RPA@r²SCAN gives AgAu (#166) an energy relative to the I41/amd structure of 18.64 meV/atom. PET-OMat-S (machine-learned potential) predicts that AgGaSnSe4 (Imma) has a bulk modulus of 53 GPa. BEEF-vdW gives Co<sub>5</sub>Nb<sub>4</sub>V (#123) (remark: doubtful: it includes the strain energy of another functional's geometry) an energy of formation of -0.05 eV/atom. LDA predicts that C<sub>15</sub>H<sub>26</sub>O<sub>3</sub>S (#1) (P = 0.5 GPa) has a hole mass (harmonic mean over directions) of 4.094 m_e. GGA-PBEsol predicts that Cd<sub>2</sub>SSe<sub>3</sub>Zn<sub>2</sub> (#156) has a lattice constant a of 4.086 Å, a lattice constant c of 13.50 Å, a density of 5.313 g/cm³ and a mean distance to the nearest neighbour of 2.464 Å. SevenNet-l3i5 (machine-learned potential) predicts that Ag<sub>3</sub>CuRu<sub>2</sub> (#38) (remark: without LO-TO splitting) has a top optical phonon of 209 cm-1. PBEsol+DMFT predicts that Ni<sub>5</sub>PdSe<sub>2</sub>Te<sub>6</sub> (#160) ((0001)-plane biaxial strain: -1%) has a largest lasting moment of a d shell in the paramagnet of 0.124 μB, a largest instantaneous moment of a d shell of 1.038 μB and a mass enhancement of the quasiparticles of 1.238. PET-OMat-S (machine-learned potential) gives Co<sub>2</sub>PbSn<sub>3</sub> (#42) a shear modulus (Hill average) of 44.71 GPa, a Young's modulus (Hill average) of 114.2 GPa, a Poisson's ratio (Hill average) of 0.277, a longitudinal speed of sound in a polycrystal of 3.846 km/s, a transverse speed of sound in a polycrystal of 2.137 km/s and an elastic Debye temperature of 264.4 K.